DFT results

* monoclinic ZrO2 in No. 14, O-site Cl next to Zr-site Sr (Cl_O–Sr_Zr), charge -2, spin 1/2, on the O site with 3 Zr at a mean 2.09 Å, about C1 symmetry, nucleus: Cl with 2 Zr at 2.45 to 2.49 Å, 2 O at 2.60 to 2.68 Å and 1 Sr at 2.74 Å, part of the defect, 2.49 Å from the atom with the most spin: PBEsol on HSE06 geometries (remark: the sign means little, as η is near 1) quadrupole coupling eQVzz/h of ³⁵Cl -13.6 MHz